{"formula": "ruthenium metal", "sg": "Fm-3m, #225", "case": "in tension along [221], other stresses relaxed", "xc": "r2SCAN", "remark": "past the first instability in r2SCAN", "lateral strain in the [1-10] direction at 5% elongation [%]": -0.2, "lateral strain in the [1-10] direction at 7.5% elongation [%]": -0.3, "lateral strain in the [1-10] direction at 10% elongation [%]": -0.6, "lateral strain in the [1-10] direction at 12.5% elongation [%]": -0.7, "lateral strain in the [1-10] direction at 15% elongation [%]": -0.8, "lateral strain in the [1-10] direction at 16.2% elongation [%]": -0.9}
{"formula": "polar orthorhombic (Pca21) Hf0.5Zr0.5O2", "case": "(101) film at +1% biaxial strain, one quasi-random Hf16Zr16O64 cell, uniform polarization reversal through the tetragonal structure", "xc": "LDA", "remark": "the same calculation in r2SCAN+rVV10 missed its lab check; real films switch at far lower fields", "homogeneous-switching coercive field from the path's steepest slope, forward [MV/cm]": 13.6, "homogeneous-switching coercive field from the path's steepest slope, backward [MV/cm]": 13.7}
{"formula": "NF3 on the chlorinated monoclinic HfO2(-111) slab, terminal Cl at 2.3 nm⁻² and bridging Cl at 6.9 nm⁻²", "case": "coverage 0.76 per nm², intact", "xc": "ωB97M-V//r²SCAN+rVV10", "remark": "not checked against measurements", "E_slab+ads − E_slab − E_ads,free [eV]": -0.22}
{"formula": "amorphous indium tin oxide (In:Sn = 9:1 in atomic ratio) with interstitial hydrogen", "case": "153-atom sample no. 2", "xc": "DD-PBE0", "remark": "a learned potential made the glass; the activation energy is too high, to judge by measurements on In-Ga-Zn oxides", "percolation threshold energy for long-range hopping above the most stable site, charge state +1 [eV]": 1.08}
{"formula": "a-InGaZnO (In:Ga:Zn = 3:2:1)", "case": "O atom (bonded to 2 In and 2 Ga; 3.71 Å from the defect) at an O vacancy holding one H (charge +1; as H on metal; the missing O was bonded to 1 In, 1 Ga and 1 Zn; nearest metals Ga at 1.7 Å, In at 2.0 Å, Zn at 3.2 Å, Ga at 3.2 Å and In at 3.7 Å)", "xc": "r2SCAN", "remark": "such values missed their lab check; a learned potential made the glass; includes a lasting rearrangement of the glass; the sign means little, as η is near 1", "C_Q (e²qQ/h) of ¹⁷O [MHz]": 2.24, "quadrupole asymmetry parameter η": 0.94}
{"formula": "diamond(111), with one H on each top C atom, after replacing 9.1 H per nm² by Cl", "case": "removal of one surface atom as CCl2(g), 0.88 nm² cell", "xc": "HSE06//r²SCAN+rVV10", "remark": "not checked against measurements; an upper bound", "E_removal (easiest site found, any ligands from the surface) [eV]": 7.17}
{"formula": "clean Si(001)-2x1, As top layer", "case": "neutral Pb atom on Si's site, 2.36 nm² cell", "xc": "ωB97M-V//r²SCAN+rVV10", "remark": "r2SCAN+rVV10 missed its lab check; includes a rearrangement of the surface", "E_seg, 9th → 3rd layer, under a dimer row (negative if favorable) [eV]": 0.40}
{"formula": "amorphous gallium zinc oxide with an atomic Ga:Zn ratio of 2:1", "case": "O atom (neighbours Ga at 1.87 Å (which has 4 O), Ga at 1.89 Å (4 O), Ga at 1.92 Å (3 O); 3.18 Å from the defect) at an O vacancy holding one H (charge 0; as H on metal; the missing O was bonded to 2 Ga and 1 Zn; nearest metals Ga at 1.8 Å, Ga at 2.0 Å, Zn at 2.4 Å, Ga at 3.6 Å and Ga at 3.6 Å)", "xc": "r2SCAN", "remark": "not checked against measurements; a learned potential made the glass; it may ionize in a larger cell; this form is never the stable one in HSE06", "contact hyperfine parameter for O-17 [MHz]": -95.0, "¹⁷O hyperfine coupling Axx (smallest-magnitude principal value) [MHz]": -87.0, "principal ¹⁷O hyperfine coupling constant of intermediate magnitude [MHz]": -88.0, "¹⁷O hyperfine coupling Azz (largest-magnitude principal value) [MHz]": -109}
{"formula": "O monovacancy near the interface of Al2O3-capped, As-terminated In0.5Ga0.5As(001)", "case": "1.3 Å into the amorphous Al2O3 from interface 2, the lower As-terminated (001) face of In0.5Ga0.5As against Al2O3, at a site bonded to 3 Al", "xc": "HISS", "remark": "one site in one model; one charge is only metastable; includes a wider rearrangement of the stack; not converged with the cell's size; a lower structure may be missing; the same calculation in HSE06 missed its lab check", "Et − Ev (+2/+1), In0.5Ga0.5As [eV]": 1.34}
{"formula": "2×1-reconstructed (100) face of silicon with each row consisting of identically oriented NH2–Si–Si–H dimers", "case": "band of the torsion of CH3 bonded to C (mixed with the motion of the slab's own bonds; one mode per cell) at the reacting site after the step N-H* + Hf(NEtMe)4 → N-Hf(NEtMe)3* + HNEtMe, 1.2 nm² cell", "xc": "r²SCAN+rVV10", "remark": "not checked against measurements; the product may have lower forms; less sure, as it couples to atoms that were held", "integrated IR absorption intensity per cell, polarised along the surface normal [km/mol]": 0.2}
{"formula": "(0001)-oriented α-Al2O3 with a hydroxylated surface (15.3 bridging OH sites/nm²)", "case": "band of the O-H stretch of OH bonded to Hf (one mode per cell) at the reacting site after the step O-H* + O-Hf(OH)3* → (O)2Hf(OH)2* + H2O (earlier: HfCl4 binds at O-H and loses Cl as HCl, then H2O replaces the grafted group's Cl with OH, releasing HCl (three times)), 1.4 nm² cell", "xc": "PBEsol", "remark": "such values missed their lab check in r2SCAN+rVV10; the product may have lower forms", "harmonic frequency [cm^-1]": 3762}
{"formula": "the reaction Si3H8* → SiH3SiH2* + SiH3* on Ni/Si-terminated NiSi(111) precovered with 0.6 iPr-dad per nm²", "case": "1.54 nm² cell, iPr-dad: 1,4-diisopropyl-1,4-diazabutadiene", "xc": "RPBE//rev-vdW-DF2", "remark": "a lower path, on which other bonds change too, may exist; the clean surface's value is doubtful; the clean surface's cell may differ in width", "change in transition-state energy from the clean surface, with both energies relative to the gas [eV]": 0.07}
{"formula": "adsorbed CH3CHCHC(CH3)O on Al-terminated Ni2Al3(10-11)", "xc": "RPBE//rev-vdW-DF2", "remark": "the same calculation in rev-vdW-DF2 missed its lab check on binding energies", "adsorption Gibbs free energy ΔG_ads(T, p) at T = 200 °C and p = 10 Pa, harmonic approximation [eV]": -0.54, "adsorption Gibbs free energy ΔG_ads(T, p) at T = 300 °C and p = 10 Pa, harmonic approximation [eV]": -0.23, "adsorption Gibbs free energy ΔG_ads(T, p) at T = 400 °C and p = 10 Pa, harmonic approximation [eV]": 0.06}
{"formula": "ordered Hf0.5Zr0.5O2", "sg": "Pc, #7", "case": "pair made of a substitutional strontium impurity at the hafnium site and an oxygen vacancy (Sr_Hf–V_O), polar orthorhombic phase, Hf and Zr in alternate (001) planes, charge +1, spin 1/2, on the O site with 2 Hf and 1 Zr at a mean 2.11 Å, about C1 symmetry, nucleus: Hf with 7 O at 2.09 to 2.23 Å, 3.81 Å from the atom with the most spin", "xc": "r²SCAN on HSE06 geometries", "remark": "this charge is never the stable one; the isotropic part lacks core polarization", "A_iso(¹⁷⁷Hf) [MHz]": -12.4, "¹⁷⁷Hf dipolar HFC A_dip (A∥ = A_iso + 2A_dip) [MHz]": 1.13}
{"formula": "2H-phase MoS2 (P63/mmc) with 2.08% C-for-S substitution (dopant concentration 7.7×10²⁰ cm⁻³)", "case": "bulk layered crystal, periodic array of neutral dopants, at the undoped r2SCAN+rVV10 lattice, no spin-orbit coupling", "xc": "HSE06 on r²SCAN+rVV10 geometries", "remark": "not checked against measurements; one dopant per cell can't show mixed charge states", "no. of free carriers per dopant (host conduction or valence band)": 0.00}
{"formula": "(111) surface of iridium with 25% of its fcc hollows occupied by oxygen in a 2×2 superstructure", "case": "C atom (bonded to 3 H and N) of intact adsorbed HNEtMe, coverage 0.98 per nm²", "xc": "r²SCAN ΔSCF on r²SCAN+rVV10 geometries", "remark": "not checked against measurements", "core-level C 1s binding-energy shift (relative to C bonded to 3 H and N in gaseous HNEtMe, after adding the adsorbate-free surface's work function) [eV]": -0.43, "initial-state part of the C 1s shift (relative to C bonded to 3 H and N in gaseous HNEtMe, after adding the adsorbate-free surface's work function) [eV]": 1.77, "final-state (screening) part of the C 1s shift (relative to C bonded to 3 H and N in gaseous HNEtMe, after adding the adsorbate-free surface's work function) [eV]": -2.20}